{"compound": "monoclinic TaV₅C₆", "space_group": "C2/m", "system": "(010) surface plane, 4.4 Å film", "method": "MS1", "density of states within about 0.2 eV of the Fermi level [states/eV per atom]": 0.629}
{"compound": "monoclinic Ba₂Mg₆In", "space_group": "C2/m", "method": "optB88-vdW", "remark": "doubtful", "density of states within about 0.2 eV of the Fermi level [states/eV per atom]": 0.555}
{"compound": "monoclinic Sr₃Al₂Sn₄", "space_group": "C2/m", "method": "r²SCAN", "density of states within about 0.2 eV of the Fermi level [states/eV per atom]": 0.078}
{"compound": "CaLaYAg", "space_group": "P4mm", "system": "(110) surface, 10.2 Å film", "method": "r²SCAN", "density of states within about 0.2 eV of the Fermi level [states/eV per atom]": 1.074}
{"compound": "tetragonal BaSr₄Zn", "space_group": "P4/mmm", "system": "(110) surface plane, 8.5 Å film", "method": "LDA", "remark": "doubtful", "density of states within about 0.2 eV of the Fermi level [states/eV per atom]": 0.997}
{"compound": "Pd3NiZn2", "space_group": "Cmmm", "system": "(010) surface, 12.7 Å film", "method": "r²SCAN", "density of states within about 0.2 eV of the Fermi level [states/eV per atom]": 0.446, "spin polarisation near the Fermi level [%]": -35.09, "largest spin moment on one atom [μB]": 1.032}
{"compound": "monoclinic TaWO₄", "space_group": "Cm", "system": "two-dimensional (2D) nanosheet, 1 layer", "method": "optB88-vdW", "density of states within about 0.2 eV of the Fermi level [states/eV per atom]": 0.344}
{"compound": "orthorhombic In₂AlSb₃", "space_group": "Pmmn", "system": "(100) surface plane, 5.0 Å film", "method": "SOGGA", "remark": "doubtful", "density of states within about 0.2 eV of the Fermi level [states/eV per atom]": 0.272}